Simulation summary

When Ta2Se in No. 129 is calculated with rev-vdW-DF2, the density of states within about 0.4 eV of the Fermi level is 0.607 states/eV per atom.
When Zn substituting for Si (9-fold site) in ScRh3Si7 in R-3c (1 in 28) is calculated with DFT (PBEsol), the density of states within about 0.4 eV of the Fermi level is 0.149 states/eV per atom.
We ran AM05 on Zr2NiAl8 in No. 123 and found that its density of states within about 0.4 eV of the Fermi level is 0.396 states/eV per atom.
When Nb substituting for Ni in BaNiO3 in P63mc (1 in 6) is calculated with BEEF-vdW, the net spin moment of the cell is 0.999 μB and the largest spin moment on one atom is 0.639 μB.
When a neutral Hg vacancy (site 1 of 4) in Mg2CdHg4Te7 in Cm (42-atom cell) is calculated with DFT (r2SCAN), the mean outward shift of the defect site's first shell of neighbours is -0.248 Å and the largest shift of a host atom is 0.354 Å.
When L12 ZrPt3 in Pm-3m is calculated with DFT (PBEsol), the formation energy is -1.06 eV per atom. Experimentally, ZrPt3 (P63/mmc) has a formation enthalpy of -552 kJ/mol (298 K).
We ran DFT (r2SCAN) on LaPt3Sn in No. 3 and found that its density of states within about 0.4 eV of the Fermi level is 0.403 states/eV per atom.
We ran DFT (PBEsol) on Pt substituting for Nb in A15 Nb3Si in Pm-3n (1 in 24) and found that its density of states within about 0.4 eV of the Fermi level is 0.864 states/eV per atom.
We ran hybrid DFT (HSE06) on KAuSe (100) in No. 63 (9.7 Å film) and found that its ionization energy is 4.85 eV.
When an arsenic-on-selenium substitution (As_Se) (8-fold site) in ZrSe2 in No. 129 (1 in 16) is calculated with r2SCAN+D3(BJ)+SOC, the substitution energy is 1.17 eV.
We ran PET-OMat-S (machine-learned potential) on RuPt4Pd (110) in No. 123 (5.8 Å film) and found that its surface energy is 2.07 J/m².
We ran DFT (PBEsol) on a lead-on-arsenic substitution (Pb_As) in Ti2NiAs in No. 2 (1 in 8) (remark: doubtful: it relaxed to a cell whose proportions differ from the given one's by over 8%) and found that its substitution energy is 2.95 eV.
We ran SevenNet-0 (machine-learned potential) on CuSnSbSe3 in No. 11 (remark: doubtful: it relaxed to a cell whose proportions differ from the given one's by over 8%) and found that its volume is 26.0 Å³ per atom.
We ran r2SCAN-L on YTaGe in No. 139 and found that its density of states within about 0.4 eV of the Fermi level is 0.856 states/eV per atom.
We ran hybrid DFT (HSE06) on Sc3In3Ga2N8 in No. 6 and found that its theoretical widest gap near the Fermi level is 2.392 eV and its theoretical gap between filled and empty levels is 2.392 eV.
We ran hybrid DFT (HSE06) on Ba4CaMg3Ge4 in No. 6 and found that its energy of mixing from BaCaGe and BaMgGe in the Pnma structure is 8.937 meV/atom.